Formula, Space group, System, Method, Remark, Result, lab value
ZrO2, "P4_2/nmc, #137", -, r2SCAN meta-GGA, doubtful: two programs disagree under PBEsol, formation energy -3.72 eV atom⁻¹, ZrO2 (phase not stated): formation enthalpy = -258.2 kcal/mol (298 K)
KTlSn2Br6, "R3, #146", -, DFT (PBEsol), -, softest optical mode frequency at q = 0 (negative if unstable) 33.64 cm-1, -
Sr5Se4Te, Immm, -, r2SCAN meta-GGA, -, distance from tellurium to the furthest atom in its first coordination sphere 3.291 Å, -
Sn2Bi2Te4S, Cm, -, SevenNet-l3i5 (machine-learned potential), -, ω_max(Γ) of the simulation cell 172.3 cm-1, -
Ca2Cu2Ga, C2/m, -, DFT-LDA, -, density of states within about 0.4 eV of the Fermi energy 0.529 states/eV per atom, -
Y2HfGa5, I4mm, -, DFT (PBEsol), -, crystal density 7.587 g/cc; avg. NN distance rNN 2.735 Å; unit cell dimension a 6.448 Å; c lattice constant 7.422 Å; average distance from the Y site to its 14 nearest neighbors 3.165 Å, -
ScSbS, "P4/nmm, #129", -, SOGGA, -, density of states within about 0.2 eV of the Fermi energy 0.353 states/eV per atom; Hill shear modulus 47.78 GPa; polycrystalline Young's modulus (Hill) 116.4 GPa; c11 169.8 GPa; c12 51.07 GPa; c13 18.43 GPa, -
In2BAlSb4, "Pm, #6", -, DFT (PBEsol), -, formation energy 0.20 eV atom⁻¹, -
PtSn, "P6_3/mmc, #194", cell parameters taken from TiSn, SOGGA, doubtful: it relaxed to a cell whose proportions differ from the given one's by over 8%, softest optical mode frequency at q = 0 (negative if unstable) 53.17 cm-1, -
KCuCl2, "R-3m, #166", -, SevenNet-l3i5 (machine-learned potential), -, atomic volume 38.5 Å^3/atom, -
SrLa2S2F4, "I4/mmm, #139", (001)-plane biaxial strain: -1%, DFT (PBEsol), -, atomic volume 17.4 Å^3/atom, -
KVCl6, "F-43m, #216", -, AM05, doubtful, hole effective mass mh* harmonically averaged over directions 2.005 m_0, -